DFT results

formula	symmetry	theory	shear modulus [GPa]	elastic modulus (E) [GPa]	Poisson's ratio	density [g/cc]	bulk modulus [GPa]	universal anisotropic index
Ca2Ni5Si4	Fmmm	r²SCAN	48.1	127	0.32	4.91	110	1.4
BaCo2Ga9	P6/mmm	r²SCAN	57.4	141	0.23	6.98	85.6	0.05
Mg4Pd3Cu	R-3m	r²SCAN	31.7	85.8	0.35	6.37	96.0	4.5
HoPdAl	Pnma	r²SCAN	36.0	97.1	0.35	8.50	107	0.69